Simulation summary

crystal	symmetry	system	method	remark	electron affinity [eV]	observed
wurtzite InN	P63mc	(11-20) surface, 3.6 Å film	PBEsol	-	4.45	InN (P63mc): electron affinity 5.7 eV
monoclinic lead tin sulfide (Pb3Sn2S5)	C2/m	(010) facet, 11.7 Å thin film	SCAN	-	3.07	-
Al4TeSeSO	-	sheet	MS2	doubtful	4.17	-
Ga2TeSe	P63mc	sheet, 2 layers	LDA	doubtful	4.05	-